r²SCAN molecular dynamics gives one impact of a neutral 50 eV Ar atom on β-Si3N4(0001) with 6.0 NH2 and 6.0 NH per nm², after adding 5.3 HCl per nm² (incident along the normal, aimed at a point 0.1 Å from the highest Si atom, on a line that passes 1.22 Å from H 4.1 Å above the top and 0.33 Å from H 3.1 Å above the top, slab at 0 K, depths below the host's highest atom, negative above it) (remark: one trajectory, not a mean) a depth of the projectile at t = 24.3 fs of -3.52 angstrom, a depth of the projectile at t = 30.1 fs of -2.95 angstrom, a depth of the projectile at t = 63.2 fs of -0.06 angstrom, a depth of the projectile at t = 150.1 fs of -0.01 angstrom, a depth of the projectile at t = 273 fs of -3.01 angstrom and a depth of the projectile at t = 379.4 fs of -5.65 angstrom.